Calculated properties

Compound	Space group	Method	Calculated bandgap difference (lowest direct − fundamental, DD-RSH-CAM) [eV]
SrLuMgGa2Se6F	#149	DD-RSH-CAM with spin-orbit coupling	0.36
chalcopyrite magnesium silicon arsenide	-	DD-RSH-CAM with spin-orbit coupling	0.00